Simulation summary

We ran r²SCAN with HSE06 band edges on a Pd_Mg center in cubic magnesium zinc selenide (MgZn7Se8) in F-43m, No. 216 (ordered alloy, elemental reference states for all atomic chemical potentials) (remark: not checked against measurements) and found that its energy of defect formation with the Fermi level at the gap centre is 3.69 eV and its stable charge state q at midgap EF is 0.00 e.
When Nb on Y's site in rhombohedral YOF in R-3m (with the pure elements as reservoirs) is calculated with r²SCAN with HSE06 band edges (remark: not checked against measurements), the energy of defect formation with the Fermi level at the gap centre is 3.60 eV and the stable charge state q at midgap EF is 2 e.
We ran HSE06 on a F_i center in tetragonal magnesium zinc selenide (MgZnSe2) in P-4m2, No. 115 (ordered alloy, elemental reference states for all atomic chemical potentials) (remark: a lower state may be missing; not checked against measurements) and found that its energy of defect formation with the Fermi level at the gap centre is -2.79 eV, its stable charge state q at midgap EF is -1 e, its E_form at the VBM (q = +1) is -2.93 eV and its E_form at the VBM (q = -1) is -1.32 eV.
We ran rev-vdW-DF2 with HSE06 band edges on Al-site vanadium in monoclinic yttrium aluminum nitride (YAl3N4) in Cm, No. 8 (chemically ordered alloy, 2a site, 4 N neighbors, mean bond length 1.95 Å, elemental reservoirs) (remark: not checked against measurements) and found that its energy of defect formation with the Fermi level at the gap centre is 1.28 eV and its stable charge state q at midgap EF is 1 e.
When a Si_Ti center in rhombohedral barium titanate (chemical potentials referenced to the elemental phases) is calculated with r²SCAN with HSE06 band edges (remark: not checked against measurements), the energy of defect formation with the Fermi level at the gap centre is 2.73 eV and the stable charge state q at midgap EF is 0.00 e.
We ran r²SCAN+rVV10 with HSE06 band edges on a Be_Al center in cubic indium aluminum arsenide (In3AlAs4) in P-43m, No. 215 (ordered alloy, elemental reference states for all atomic chemical potentials) (remark: not checked against measurements) and found that its energy of defect formation with the Fermi level at the gap centre is 1.13 eV and its stable charge state q at midgap EF is -1 e.
We ran r²SCAN with HSE06 band edges on a Mn_Nb center in ferroelectric lithium niobate in R3c, No. 161 (chemical potentials referenced to the elemental phases) (remark: not checked against measurements) and found that its energy of defect formation with the Fermi level at the gap centre is 4.76 eV and its stable charge state q at midgap EF is -1 e.
When Ca on Ga's site in Ga3AlP4 in P-43m (an ordered alloy, with the pure elements as reservoirs) is calculated with rev-vdW-DF2 with HSE06 band edges (remark: not converged with the cell's size; not checked against measurements), the energy of defect formation with the Fermi level at the gap centre is 0.59 eV and the stable charge state q at midgap EF is -1 e.
When a H_As center in cubic indium aluminum arsenide (InAl3As4) in P-43m, No. 215 (ordered alloy, elemental reference states for all atomic chemical potentials) is calculated with HSE06 (remark: not checked against measurements), the energy of defect formation with the Fermi level at the gap centre is 3.28 eV, the stable charge state q at midgap EF is 0.00 e, the E_form at the VBM (q = +2) is 1.84 eV, the E_form at the VBM (q = 0) is 3.28 eV, the E_form at the VBM (q = -1) is 4.83 eV and the E_form at the VBM (q = -2) is 6.59 eV.
We ran rev-vdW-DF2 with HSE06 band edges on an In_Al center in cubic gallium aluminum arsenide (Ga7AlAs8) in F-43m, No. 216 (ordered alloy, elemental reference states for all atomic chemical potentials) (remark: not checked against measurements) and found that its energy of defect formation with the Fermi level at the gap centre is 0.86 eV and its stable charge state q at midgap EF is 0.00 e.
When Ni on Al's site in InAlP2 in P-4m2 (with the pure elements as reservoirs) is calculated with r²SCAN with HSE06 band edges (remark: not checked against measurements), the energy of defect formation with the Fermi level at the gap centre is 1.96 eV and the stable charge state q at midgap EF is -1 e.
We ran HSE06 on an Ir_Si center in zircon-type ZrSiO4 (chemical potentials referenced to the elemental phases) (remark: a hybrid suits this metal reservoir poorly; not checked against measurements) and found that its energy of defect formation with the Fermi level at the gap centre is 9.94 eV, its stable charge state q at midgap EF is 0.00 e, its E_form at the VBM (q = +3) is 6.15 eV, its E_form at the VBM (q = +2) is 6.46 eV, its E_form at the VBM (q = +1) is 7.75 eV and its E_form at the VBM (q = 0) is 9.94 eV.
We ran rev-vdW-DF2 with HSE06 band edges on Ti on La's site in rhombohedral LaAlO3 in R-3c (with the pure elements as reservoirs) (remark: not checked against measurements) and found that its energy of defect formation with the Fermi level at the gap centre is 3.93 eV and its stable charge state q at midgap EF is 1 e.
When a Mn_Mg center in normal spinel magnesium aluminate (chemical potentials referenced to the elemental phases) is calculated with HSE06 (remark: a hybrid suits this metal reservoir poorly; not checked against measurements), the energy of defect formation with the Fermi level at the gap centre is 1.36 eV, the stable charge state q at midgap EF is 0.00 e, the E_form at the VBM (q = +3) is -1.99 eV, the E_form at the VBM (q = +2) is -1.60 eV, the E_form at the VBM (q = +1) is -0.68 eV and the E_form at the VBM (q = 0) is 1.36 eV.
We ran rev-vdW-DF2 with HSE06 band edges on a Re_Pb center in antiferroelectric lead zirconate (4h site, 8 O neighbours, average bond length 2.73 Å, reservoirs at the elemental standard states) (remark: not checked against measurements) and found that its energy of defect formation with the Fermi level at the gap centre is 2.70 eV and its stable charge state q at midgap EF is 3 e.
When Er on Ta's site in Aurivillius-phase SrBi2Ta2O9 in Cmc21 (with the pure elements as reservoirs) is calculated with r²SCAN with HSE06 band edges (remark: the guest's 4f shell is frozen; not checked against measurements), the energy of defect formation with the Fermi level at the gap centre is 2.05 eV and the stable charge state q at midgap EF is -2 e.